Computed values

| compound | case | theory | remark | result |
|---|---|---|---|---|
| α-cristobalite SiO2(101) slab bearing 4.9 single silanols (≡Si-OH) per square nanometer of surface | band of the bend of OH bonded to Si (mixed with the Si-O stretch of OH bonded to Si; the lower in wavenumber of 2 such; one mode per cell) at the reacting site after the step O-HfCl3* + H2O2 → O-HfCl2(OOH)* + HCl (earlier: HfCl4 binds at O-H and loses Cl as HCl), 1.6 nm² per periodic cell | rev-vdW-DF2 | such values missed their lab check in r2SCAN+rVV10; the product may have lower forms | harmonic wavenumber 856 cm-1 |
| bare (001) surface of monoclinic HfO2 | surface Hf atom (bonded to 6 O, and to C of the adsorbate; 1.1 Å below the adsorbate-free surface's top heavy atom) beside reacted AlMe2(OiPr) (split into C4H10AlO (on Hf and O) and CH3 (on Hf)), adsorbate coverage of 0.95 per nm² | r²SCAN on r²SCAN+rVV10 geometries | the surface is metastable, as it has a lower form; other products may be lower | Bader charge of Hf (ground state) 2.60 e; Bader charge of Hf (with the core hole, counting its charge) 2.70 e |